First-principles data

| Compound | Case | Functional | Remark | Length of the shortest germanium–germanium bond [Å] | d<sub>max</sub>(Ge–Ge) [Å] | Ge–In(ads) bond length [Å] |
|---|---|---|---|---|---|---|
| bare Ge(100), with buckled dimers (p(2×2)) | surface Ge atom (bonded to 3 Ge, and to In of the adsorbate; 0.3 Å below the adsorbate-free surface's top heavy atom) beside reacted InMe3 (split into C2H6In (on Ge) and CH3 (on Ge)), coverage 0.78 per nm² | r²SCAN+rVV10 | other products may be lower | 2.46 | 2.52 | 2.60 |